Within DFT-r2SCAN, Cu₂CdSnSe₂S₂ in C2 is found to have a minimum Cu–S interatomic distance of 2.28 Å, a minimum Cu–Se interatomic distance of 2.45 Å, a minimum Sn–S interatomic distance of 2.46 Å and a minimum Cd–S interatomic distance of 2.56 Å. RhSbO4 in P21/c was studied in DFT-r2SCAN, where its √⟨u²⟩ per Cartesian component for Rh at 298 K equals 0.048 Å, its √⟨u²⟩ per Cartesian component for Sb at 298 K equals 0.049 Å and its √⟨u²⟩ per Cartesian component for O at 298 K equals 0.076 Å. Within DFT-r2SCAN, HfZr₂N in Cmc2₁ is found to have a T_c assuming an effective Coulomb repulsion μ* of 0.10 of 0.19 K and a T_c assuming an effective Coulomb repulsion μ* of 0.16 of 0.00 K. Nd₂CoMnO₆ in P2₁/c (evaluated at temperature T = 300 K) was studied in r2SCAN+U, where its lattice contribution to the thermal conductivity along a within one grain of size 100 nm equals 3.8 W/(m K), its κ_L ∥ b (within one 100 nm grain) equals 3.2 W/(m K) and its lattice thermal conductivity κ_L of an individual 100 nm crystallite along the c axis equals 4.0 W/(m K).